First-principles data

Formula	Symmetry	System	Functional	Remark	Result
Bi₂Sc₃Te	C2/m, no. 12	(1 3 1) slab, outermost layer Bi2Sc3Te, subsurface Bi2Sc3Te	r2SCAN+rVV10	-	specific surface energy 0.6 J/m2
KInTe2	I4/mcm	(100) surface, ending in Te over KIn	r2SCAN+rVV10	-	specific surface energy 0.3 J/m2
Ga₂Ca₅Sb₆	Pbam, no. 55	Ga vacancy (VGa), under the most favorable growth conditions for the defect	r2SCAN+rVV10 with HSE06 band edges	-	E_f(q = +1, EF = E_VBM) 0.65 eV; E_f(q = 0, EF = E_VBM) 1.01 eV; E_f(q = -1, EF = E_VBM) 1.43 eV
SnₓTi₁₋ₓO₂ (x = 0.119)	P4₂/mnm, no. 136	random alloy	r²SCAN	-	mean nearest-neighbour Sn–O distance 2.04 Å; mean nearest-neighbour Ti–O distance 1.97 Å
Rh₃Ca₄H₁₂	Im3̄m, no. 229	(1 1 0) slab, outermost layer 2 H, subsurface Ca₂Rh₂H₂	r²SCAN	-	E_vac − EF 3.8 eV
Ca2Ni3	Cmce	(110) surface, ending in Ni over CaNi and, on the other side, ending in CaNi over CaNi	r²SCAN	-	average surface energy 1.22 J/m2; mean tensile surface stress averaged over in-plane directions 1.4 N/m
BaPdTeO6	P312	Pd vacancy	HSE	-	trap level Et − Ev (+/0) 0.35 eV; trap depth Ec − Et (+/0) 2.96 eV; trap level Et − Ev (0/2−) 2.22 eV; trap depth Ec − Et (0/2−) 1.10 eV; trap level Et − Ev (2−/4−) 2.84 eV; trap depth Ec − Et (2−/4−) 0.48 eV
Sc₃S₂	R3̄m, no. 166	(011̄5) slab, outermost layer Sc, subsurface S, Sc and S	r²SCAN	-	E_vac − EF 3.1 eV
CrBa₂O₄	P2₁/c, no. 14	(0 0 1) slab, outermost layer Ba, subsurface O, pattern: 1 of 2 that end so	r2SCAN+U	-	E − E_VBM of occupied surface states 0.12 eV; half the trace of the surface stress tensor (tensile positive) 0.5 N/m
MAX-phase GaMo₂C	-	(101̄1) slab, outermost layer Mo, subsurface C	r²SCAN	-	E_vac − EF 3.9 eV
RbGe₃As₃	Pnma, no. 62	Ge vacancy (VGe), 4c position, (x, y, z) = (0.41, 0.25, 0.74)	HSE	further charges may be stable	trap level Et − Ev (2+/0) 0.29 eV; trap depth Ec − Et (2+/0) 0.93 eV; trap level Et − Ev (0/−) 0.79 eV; trap depth Ec − Et (0/−) 0.44 eV; trap level Et − Ev (−/2−) 0.84 eV; trap depth Ec − Et (−/2−) 0.38 eV
NiFeO₅P	Pnma, no. 62	(0 0 1) slab, outermost layer 2 O, subsurface Fe	r2SCAN+U	-	half the trace of the surface stress tensor (tensile positive) 2.3 N/m